Simulation summary

r²SCAN run on Cu1 Ga3 Ni4(110) surface [No. 229], spin polarization neglected finished: surface energy γ = 1.48 J m⁻²
r2SCAN+rVV10 run on K5As4 [P21/c] finished: volume per atom = 34.2 Å³/atom
RPBE run on Cu1 Sb1(11-22) surface [No. 194] finished: S adsorption energy (RPBE) = -0.17 eV
r2SCAN+rVV10 run on CuCrP2Se6 [C2] finished: enthalpy of formation = -0.34 eV/atom
r²SCAN run on Au2 Mn2 O1 S3 [No. 156] finished: enthalpy of formation = -0.74 eV/atom
HSE06 run on Cu1 K1 Se2 Te1 Zr1 [No. 62] finished: calculated minimum vertical gap between the valence and conduction bands = 0.58 eV, calculated SOC-corrected band gap = 0.50 eV
band alignment in G0W0 (on r2SCAN's bands) run on Hg2Ta2O7 [Fd-3m], (211) surface (remark: a learned potential puts a cut that couldn't be used 0.35 J/m² lower) finished: G0W0 ionization potential = 7.63 eV
r²SCAN run on B8 Cl1 N3 Sc8 [No. 156] finished: bulk modulus B = 173 GPa
PBEsol run on MgCu2Si2 [I4/mmm] finished: volume per atom = 14.8 Å³/atom
r²SCAN run on Ac1 Ge3(10-10) surface [No. 194] finished: surface energy γ = 0.73 J m⁻²
r2SCAN+rVV10 run on B4 Cd2 Zr3 [No. 164], face: (0 0 1) finished: area fraction of {0001} facets in the Wulff shape = 40 %
HSE06 run on Mg3Se2I2 [R-3m] finished: calculated E_g = 3.11 eV
r2SCAN+rVV10, against HSE06's band edges run on 2H-WSeS [No. 186], interstitial H atom finished: donor transition level below the conduction band minimum = 0.34 eV, acceptor transition level relative to the valence band maximum = 1.28 eV, energy separation between the deepest defect level and the nearest band edge = 0.34 eV, formation energy of H_i⁺ at the VBM = 1.24 eV
r2SCAN+rVV10 run on RhSbP [P21/c] finished: volume per atom = 18.4 Å³/atom
r²SCAN run on SnGeO3 [P-31c] finished: density = 5.15 g cm⁻³, cohesive energy (E_coh) = 4.80 eV/atom
r²SCAN run on Ir2 O6 Re1(110) surface [No. 136] finished: WF = 5.42 eV
r2SCAN+rVV10 run on As23 B24 Sb1 [No. 157] finished: enthalpy of formation = -0.08 eV/atom
r²SCAN run on NaMgAl13Te20 [P1] finished: ε_∞ (r2SCAN) = 6.73
r2SCAN+rVV10 run on Ba2 F2 Pd1 S2 [No. 63] finished: elastic shear modulus = 20 GPa, E = 52 GPa
r²SCAN run on Li47 O24 Tc1 [No. 6] finished: density = 2.36 g cm⁻³, formation energy ΔE_cp relative to the most competing phases = 157 meV/atom, cohesive energy (E_coh) = 3.87 eV/atom
r²SCAN run on Al1 Ru6 Si2 Ti3 [No. 12] finished: density = 8.57 g cm⁻³, formation energy ΔE_cp relative to the most competing phases = -5 meV/atom, cohesive energy (E_coh) = 6.33 eV/atom, electronic density of states at the Fermi level N(E_F) = 0.44 per eV per atom
r2SCAN+U run on VWO5 [P212121] (remark: the magnetic order is undecided) finished: maximum local moment m_max = 0.75 μ_B, μ_0M_s = 0.10 T, ferromagnetic stabilization energy relative to the lowest competing magnetic order = 0.0 meV per magnetic atom
HSE06 run on Ba3 Fe2 O9 Ti1 [No. 186] finished: maximum local moment m_max = 4.01 μ_B, μ_0M_s = 0.00 T, ferromagnetic stabilization energy relative to the lowest competing magnetic order = -2 meV per magnetic atom
r²SCAN run on hcp Ni [No. 194] finished: density = 9.24 g cm⁻³, formation energy ΔE_cp relative to the most competing phases = 47 meV/atom, cohesive energy (E_coh) = 4.61 eV/atom, electronic density of states at the Fermi level N(E_F) = 1.53 per eV per atom; vs expt.: Ni (Fm-3m): cohesive energy 4.46 eV per atom (heat of atomization); Ni (fcc, Fm-3m): density 8.8 g/cm³ (298 K)
r²SCAN run on Li2 O2 Sr1(01-11) surface [No. 164] finished: ionisation potential from a semi-local functional = 4.01 eV, CBM depth below vacuum (semi-local functional) = -0.83 eV
r2SCAN+D4 run on B24 Cu1 N24 [No. 162] finished: enthalpy of formation = -1.28 eV/atom
r²SCAN run on Cr2 In1 Na2 S6 [No. 12] (remark: the magnetic order is undecided) finished: magnetic moment per atom = 0.45 μ_B/atom
r²SCAN run on SrCa3Hf4O12 [Pm] finished: density = 7.14 g cm⁻³, formation energy ΔE_cp relative to the most competing phases = 8 meV/atom, cohesive energy (E_coh) = 7.02 eV/atom
r²SCAN run on Cu2 S4 Sc1 Y1 [No. 11] finished: bulk modulus B = 81 GPa
r²SCAN run on Ca1 Gd1 O8 Sc4(001) surface [No. 31] finished: surface energy γ = 1.17 J m⁻²
r2SCAN+rVV10 run on Cs1 Nb3 Sn5(0001) surface [No. 191] finished: WF = 3.16 eV
PBEsol run on Pt6 Sn5 [No. 15] finished: density = 13.69 g cm⁻³, formation energy ΔE_cp relative to the most competing phases = 52 meV/atom, electronic density of states at the Fermi level N(E_F) = 0.38 per eV per atom